First-principles data

| compound | space group | case | theory | maximum spin-wave frequency at room temperature [THz] | spectral width of the highest-frequency magnon peak at room temperature [THz] | AFM transition temperature T_N (as used in spin dynamics) [K] |
|---|---|---|---|---|---|---|
| K2Fe2TiO6 | No. 20 | couplings: orders-hse06, transition: Néel, kelvin: 300 | UppASD on a fit to orders in HSE06 | 27.1 | 2.0 | 590 |